compound  case  theory  remark  result
a-InGaZnO4 at a low density of 4.75 g/cm³  24 Zn atoms, defect-free, quenched sample 8  r²SCAN  not checked against measurements; a learned potential made the glass  initial-state Zn 1s core-level shift (CLS) from the mean binding energy of all Zn sites, averaged over the 5 with 3 O nearest neighbours 0.55 eV; initial-state Zn 1s core-level shift (CLS) from the mean binding energy of all Zn sites, averaged over the 17 with 4 O nearest neighbours -0.15 eV
amorphous In-Ga-Zn oxide (In:Ga:Zn = 2:2:1)  14 Zn atoms, defect-free, quenched sample 8  r²SCAN  not checked against measurements; a learned potential made the glass  initial-state Zn 1s core-level shift (CLS) from the mean binding energy of all Zn sites, averaged over the 11 with 4 O nearest neighbours 0.03 eV; initial-state Zn 1s core-level shift (CLS) from the mean binding energy of all Zn sites, averaged over the 3 with 5 O nearest neighbours -0.11 eV